At the LDA level, ordered Ba0.5Sr0.5Hf0.75Zr0.25O3 (P4mm, #99) shows a mean electron mass of 0.46 m_e.